DFT results

PBEsol predicts that LiCrPBr (P3m1) has an a of 3.519 Å, a unit cell dimension c of 6.475 Å, a calculated density of 4.059 g/cm^3, an average distance from each atom to its closest neighbor of 2.506 Å and a shortest interatomic contact of 2.353 Å.
PBE predicts that La_Y in scheelite-type YCrO4 (substituted fraction x = 1/4) has an a of 5.083 Å, a unit cell dimension c of 11.51 Å, a mean dopant–neighbour distance over the 8 closest atoms of 2.492 Å and a relative change in mean atomic volume of 3.354 %.
PBE predicts that Se_P (site 4 of 5) in In6P5As (P1) (substituted fraction x = 1/10) has an a of 4.297 Å, a cell length b of 7.390 Å, a unit cell dimension c of 11.27 Å, a mean dopant–neighbour distance over the 4 closest atoms of 2.765 Å and a relative change in mean atomic volume of 2.621 %.
r2SCAN predicts that Hg substituting for In in InGaScSb3 (I4mm) (1 in 5) has an a of 4.024 Å, a unit cell dimension c of 20.03 Å, a mean dopant–neighbour distance over the 5 closest atoms of 3.040 Å and a relative change in mean atomic volume of -0.330 %.